First-principles data

Zr6ON (space group R32); r²SCAN; bulk modulus B: 139 GPa
Y2SiSe (space group R-3m, No. 166); r2SCAN+rVV10; bulk modulus B: 72 GPa
SrI2 (strontium iodide) (space group Pbca, No. 61); r²SCAN; bulk modulus B: 19 GPa
MnAl3 (space group P-1, No. 2); r²SCAN; bulk modulus B: 83 GPa